Calculated properties

Lu₂Ti₂O₇ (lutetium dititanate) in C2/m, +3% strain along the [001] axis, no transverse cell relaxation; r2SCAN+SOC; strain energy 7.776 meV/atom; uniaxial tensile stress (negative in compression) 5.822 GPa
rock-salt indium(II) telluride, -2% [111] uniaxial strain; CHGNet 0.3.0 (machine-learned potential); strain energy 0.000 meV/atom; uniaxial tensile stress (negative in compression) 0.002 GPa
Ba2H3Br in P-3m1, +4.5% shear strain between [11-20] and [1-100]; DFT (r2SCAN); strain energy 2.907 meV/atom; σ_shear 0.946 GPa
K₂LaYO₄ in P2/m, [010], [001] shear strain component = +1.12%; DFT (PBEsol); strain energy 0.216 meV/atom; σ_shear 0.365 GPa
Cd₂Zr₃O₈ in C2/m, -0.8% [001] uniaxial strain; DFT (r2SCAN); strain energy 0.476 meV/atom; uniaxial tensile stress (negative in compression) -1.339 GPa
BaCaBeSb₂ in Cmc2₁, (100) plane strained biaxially by +0.8%; PET-OMat-S (machine-learned potential); strain energy 0.715 meV/atom; average in-plane stress (tensile positive) 0.490 GPa
In5AlP4As2 in P3m1, +0.8% biaxial strain in the (0001) plane; DFT (PBEsol); strain energy 1.392 meV/atom; average in-plane stress (tensile positive) 1.087 GPa
InAl4N5 in R-3m, +0.8% biaxial strain in the (0001) plane; DFT (PBEsol); strain energy 2.274 meV/atom; average in-plane stress (tensile positive) 4.851 GPa